Task: estimate the r²SCAN result for RaNH in No. 107.
Answer: distance to the next valence band 0.00 eV

Task: estimate the r²SCAN result for Co3Ir in P63/mmc.
Answer: bulk modulus 247 GPa